Computed values

Calculations on monoclinic Tl₃ErBr₆ (C2, no. 5) with r²SCAN+rVV10 shifted to the HSE06 gap yield a refractive index at 589 nm approximately along c* of 2.01, a refractive index at 589 nm in a direction 8° from the a axis of 2.09 and a refractive index for 589 nm light polarised parallel to the b-axis of 2.10. Calculations on hexagonal Sc₃RhPt₂Ga₃ (P6̄2m, no. 189) with r²SCAN yield a 4s orbital population per Ga atom (occupied states) of 1.2, an occupied Ga 4s band center relative to the Fermi level of -6.75 eV, a 4p orbital population per Ga atom (occupied states) of 2.4 and an occupied Ga 4p band center relative to the Fermi level of -2.91 eV. Calculations on monoclinic KBeCmF₆ (P2₁/m, no. 11) with r²SCAN yield an E_above_hull of 1 meV atom⁻¹, a cohesive energy of 5.30 eV/atom, a calculated density of 5.40 g/cm3, a total magnetization of 0.00 μB per formula unit and a spin-orbit-corrected formation energy per atom of -3.764 eV/atom. Calculations on rhombohedral Y₇IrBr₁₂ (R3̄, no. 148) with r²SCAN+rVV10 yield an E_f of -1.87 eV/atom.